Simulation summary

DFT (r2SCAN) predicts that Ni₂Cu₂Al₂In [Amm2, no. 38] has a mean nearest-neighbour (NN) distance of indium for a coordination number of 14 of 2.770 angstrom. DFT (r2SCAN) predicts that a neutral vacant Hf site (site 1 of 3) in Hf₃TiNbN₅ [R3m, no. 160] (40-atom host supercell) has an average outward movement of the atoms coordinating the defect site of 0.083 angstrom and a maximum host-atom displacement of 0.118 angstrom. In experiments on PbSe (Fm-3m), the formation enthalpy is -25.1 kcal/mol (298 K, hot-zone calorimetry). hybrid DFT (HSE06) gives PbSe [P6₃/mmc, no. 194] (remark: doubtful: it includes the strain energy of another functional's geometry) a ΔE_f of -0.55 eV/atom. DFT (r2SCAN) predicts that a substitutional Sn impurity at the P site (4-fold site) in MgP₄ [P2₁/c, no. 14] (site fraction 1/32) has a M_tot per cell of 1 μB and a highest spin magnetic moment among all atomic sites of 0.185 μB. HSEsol predicts that a two-dimensional crystal of P₂WO₈ [P-3m1, no. 164] (1 layer thick) has an ionization energy of 10.99 eV. PET-OMat-S (machine-learned potential) gives a neutral vacant Cl site (8-fold site) in Y₂NCl₃ [Pbcn, no. 60] (24-atom host supercell, chemical potentials taken from the elemental phases) a defect formation energy of 3.99 eV. mBEEF gives the (010) surface of IrPdSi2 [P21/m] (7.0 Å film) a D(E) averaged from about 0.2 eV below to about 0.2 eV above E_F of 0.413 states/eV per atom. r2SCAN+rVV10+SOC predicts that a neutral vacant Pt site in RhPtGe [F-43m, no. 216] (24-atom host supercell) has a D(E) averaged from about 0.4 eV below to about 0.4 eV above E_F of 0.384 states/eV per atom. DFT (r2SCAN) gives EuCuGa₃ (100) [I4mm, no. 107] (8.4 Å thick film) (remark: not the ground state) a net magnetization of 1.44 μB/atom. PET-OMAD-S (machine-learned potential) predicts that the (11-20) surface of KNaGe2As2 [P3m1] (3.8 Å film) has an E_surf of 0.45 J m-2. GW (G0W0 from PBE) gives a neutral Na-on-Li antisite in Rb2NaLiTe2 [P-4m2] (24-atom cell) a theoretical largest spacing between adjacent energy levels near the Fermi level of 3.333 eV and a theoretical HOMO-LUMO gap of 3.333 eV. DFT (r2SCAN) predicts that the (101) surface of LaZnPO [P4/nmm] (3.6 Å film) has an ionization energy of 4.07 eV. DFT (r2SCAN) gives Rh₂Pd₁₃ (001) [P-1, no. 2] (7.6 Å thick film) an average nearest-neighbor distance of 2.642 angstrom, a height difference between the highest and lowest nuclei in the film of 6.663 angstrom and a minimum nearest-neighbour distance of 2.586 angstrom. r2SCAN+D3(BJ) predicts that a neutral Sr vacancy (site 2 of 2) in Sr4AuN2I [R-3m] (32-atom cell) has a M_tot per cell of 2 μB and a highest spin magnetic moment among all atomic sites of 0.630 μB. hybrid DFT (HSE06) predicts that a neutral vacant Te site in a sheet of Ni₂TeSe₃ (36-atom host supercell, chemical potentials taken from the elemental phases) (remark: doubtful: it includes the strain energy of another functional's geometry) has a defect formation energy of 0.32 eV. DFT-PBEsol predicts that neutral antisite Fe on the Co sublattice in B2 CoFe (32-atom host supercell) has a D(E) averaged from about 0.4 eV below to about 0.4 eV above E_F of 0.843 states/eV per atom, a spin polarization near the Fermi level of -62.07 %, a M_tot per cell of 71.59 μB and a highest spin magnetic moment among all atomic sites of 2.701 μB. DFT (r2SCAN) gives a neutral vacant Pd site (11-fold site) in Pd₇AlGe₂ [I4/mmm, no. 139] (30-atom host supercell) an average outward movement of the atoms coordinating the defect site of -0.064 angstrom and a maximum host-atom displacement of 0.297 angstrom. HISS predicts that Mg₃ZnO₄ (100) [P4/nmm, no. 129] (7.5 Å thick film) has a theoretical lowest direct bandgap of 3.205 eV. DFT (r2SCAN) gives Ni₄Au₃ [I4/mmm, no. 139] a D(E) averaged from about 0.2 eV below to about 0.2 eV above E_F of 0.801 states/eV per atom, a spin polarization near the Fermi level of -60.56 % and a highest spin magnetic moment among all atomic sites of 0.682 μB. BEEF-vdW gives neutral antisite Cu on the Rh sublattice in MoRh₂Cu [I4/mmm, no. 139] (32-atom host supercell, chemical potentials taken from the elemental phases) (remark: doubtful: it includes the strain energy of another functional's geometry) a defect formation energy of 0.62 eV. DFT (r2SCAN) predicts that a substitutional As impurity at the Se site in a sheet of GaSe (site fraction 1/18) has a M_tot per cell of 1 μB and a highest spin magnetic moment among all atomic sites of 0.243 μB. N12 predicts that the (100) surface of CaPt2AlSi [P4/nmm] (8.3 Å film) has a D(E) averaged from about 0.2 eV below to about 0.2 eV above E_F of 0.501 states/eV per atom. optPBE-vdW gives the (010) surface of KAuSe [Cmcm] (12.2 Å film) (remark: doubtful: it includes the strain energy of another functional's geometry) an E_surf of 0.31 J m-2. DFT-PBEsol gives a neutral vacant Hf site in Hf₂TaNbC₄ [I4/mmm, no. 139] (32-atom host supercell) a D(E) averaged from about 0.4 eV below to about 0.4 eV above E_F of 0.288 states/eV per atom.